formula & symmetry & system & theory & remark & distance from tin to the closest atom in its first coordination shell [Å] & first-shell Sn bond distance (max.) [Å] \\
\hline
SnBr2I2 & C2/c & - & r2SCAN+D3(BJ) & - & 2.475 & 2.669 \\
PbSn3O8 & Pm & - & r²SCAN & - & 2.081 & 2.312 \\
SnPb3S4 & C2/c & -1.5% [001] uniaxial strain, lateral dimensions fixed & HSE & doubtful: the cell may not be fully relaxed & 2.890 & 2.945 \\
Sn6Ag2AuPd & P2 & - & r²SCAN & - & 2.731 & 3.462 \\
SnGeSe2 & C2/m & - & r²SCAN & - & 2.977 & 2.979 \\
ZrSnO3 & P4mm & +1% [110] uniaxial strain, lateral dimensions fixed & r²SCAN & - & 2.434 & 2.434 \\
Sn3GeSi8 & Cm & - & r²SCAN & - & 2.509 & 2.727 \\
ordered CdSnP0.5Sb1.5 & C2 & - & r²SCAN & - & 2.564 & 2.842 \\
ordered PdNiSn0.5Ge0.5 & C2/m & - & GGA-PBEsol & - & 2.493 & 2.699 \\
ordered SnS1.5Se0.5 & C2/m & - & r2SCAN+D3(BJ) & - & 2.547 & 2.685 \\
ZnSnO2 & P21/m & - & r2SCAN+D3(BJ) & - & 2.111 & 2.279 \\
ordered Al0.25Ga0.75SnS & Pm & - & rVV10 & doubtful: the cell's symmetry or starting geometry may have kept it from a lower structure & 2.722 & 2.836 \\
ordered Sn0.25Ge0.75Se0.75Te0.25 & Pm & - & r2SCAN+rVV10 & - & 2.783 & 2.905 \\